Calculated properties

Within r2SCAN+rVV10, C14H8CuN6O2 [P-1, triclinic] is found to have an effective valence band density of states (300 K) of 3.2e+20 cm⁻³, an energy offset ΔE to the next same-spin valence band of 0.74 eV and an absolute VBM↑–VBM↓ separation of 0.72 eV.